{"compound": "gas-phase dissociative electron attachment e⁻ + BH2Me → BHMe⁻ + H", "method": "PBE0-D3(BJ)//ωB97X-D3(BJ)", "remark": "not checked against measurements", "thermochemical threshold energy at 0 K [eV]": 4.38}
{"compound": "V_O + Cl near the interface of a-Al2O3 on a-InGa3Zn2O8", "system": "0.7 Å into the amorphous Al2O3 from interface 1", "method": "DFT-r2SCAN", "remark": "one site in one model; shallow levels aren't counted", "stable charge across the gap of amorphous InGa3Zn2O8 [e]": 1}
{"compound": "the gas-phase reaction CH2F2 → CHF2 + H", "method": "r²SCAN+rVV10//PBE0-D3(BJ)", "remark": "not checked against measurements", "reaction enthalpy at 298 K [kJ/mol]": 399.4}
{"compound": "polar orthorhombic HfO2", "space_group": "#29", "system": "migration of the F interstitial, path: the lowest for long-range travel along one line, charge -1", "method": "DFT-PBEsol", "remark": "not checked against measurements", "lowest principal value of the saddle's elastic dipole less the ground state's orientation average (positive if it expands the crystal) [eV]": -8.7, "middle principal value of the saddle's elastic dipole less the ground state's orientation average (positive if it expands the crystal) [eV]": -0.4, "highest principal value of the saddle's elastic dipole less the ground state's orientation average (positive if it expands the crystal) [eV]": 10.4}
{"compound": "low quartz (SiO2)", "system": "Os_Si, net spin 3 μB at charge -1 and 2 μB at charge -2, in a metastable form at charge -1", "method": "DFT-HSE06", "transition level above valence band (-1/-2) [eV]": 5.58, "transition level below conduction band (-1/-2) [eV]": 2.24}
{"compound": "isolated AlN(100) slab of 6 cation planes built from the B1 (Fm-3m) phase", "system": "bare", "method": "r²SCAN+rVV10", "remark": "not checked against measurements", "mean bond length in cation layer 1 (counted from the surface, mean of both faces) [Å]": 2.011, "mean bond length in cation layer 2 (counted from the surface, mean of both faces) [Å]": 2.021, "mean bond length in cation layer 3 (counted from the surface, mean of both faces) [Å]": 2.014}
{"compound": "hydrogen-covered 2×1 silicon (001) surface", "system": "band of the Ge-H stretch of GeH bonded to Ge and two Si (2 modes per cell) at the reacting site after the step H* + H* → H2(g) (with one atom from each of two neighbouring top atoms that aren't dimerised (GeH-H and GeH-H); each site atom also has an outer H), 2.4 nm² cell", "method": "r²SCAN+rVV10", "remark": "the product may have lower forms", "harmonic wavenumber of the band's lowest mode [cm-1]": 2071, "harmonic wavenumber of the band's highest mode [cm-1]": 2077, "harmonic wavenumber (as seen by a field normal to the surface) [cm-1]": 2077, "harmonic wavenumber (as seen by a field parallel to the surface) [cm-1]": 2071}
{"compound": "CH3Cl adsorbate on a hydroxylated α-Al2O3(0001) surface with a bridging OH coverage of 15.3 per nm²", "system": "coverage 0.73 per nm², intact", "method": "rev-vdW-DF2//r²SCAN+rVV10", "remark": "not checked against measurements", "adsorption energy (negative if bound) [eV]": -0.36}
{"compound": "elementary step Mo(CH2CHCH2)2* + * → Mo(CH2CHCH2)* + CH2CHCH2* on Mo(110)", "method": "harmonic transition-state theory on optB88-vdW//rev-vdW-DF2", "remark": "the same calculation in rev-vdW-DF2 missed its lab check on barriers", "log10 of the forward rate constant in s⁻¹ (200 °C)": 3.5, "log10 of the forward rate constant in s⁻¹ (300 °C)": 5.2, "log10 of the forward rate constant in s⁻¹ (400 °C)": 6.4, "log10 of the backward rate constant in s⁻¹ (300 °C, per site at unit coverages)": 7.6}
{"compound": "wurtzite GaN", "system": "V_N–H_i pair, net spin 0 μB at charge +2 and 1 μB at charge +1", "method": "DD-r²SCAN", "remark": "one charge is never the lowest (negative U); one vibration describes it poorly; from an extrapolated curve; such barriers missed their lab check, and real ones can be far lower", "classical capture barrier from the configuration-coordinate curves (electron capture at charge +2) [eV]": 0.01, "Marcus capture barrier (electron capture at charge +2) [eV]": 0.01, "Marcus capture barrier (hole capture at charge +1) [eV]": 0.47}
{"compound": "gaseous Ti2(OiPr)6Cl2 in the saturated vapor over solid Ti2(OiPr)6Cl2", "system": "molecular crystal, space group P43212, 4 formula units per primitive cell", "method": "r²SCAN+rVV10//rev-vdW-DF2", "remark": "the same calculation in rev-vdW-DF2 missed its lab check on differences between like compounds; melting and decomposition are ignored; a very soft mode may overstate the entropy and pressure", "mole fraction (at the temperature where the vapor pressure is 1 Torr)": 0.00013}
{"compound": "aqueous conversion of [MnF2(H2O)4] (octahedral, sextet) to [MnF2(H2O)2] (tetrahedral, sextet)", "system": "balanced by liquid water", "method": "r²SCAN-D4/SMD//B3LYP-D4 with no outer waters", "remark": "not checked against measurements", "standard Gibbs energy change at 25 °C [kJ/mol]": 5.5}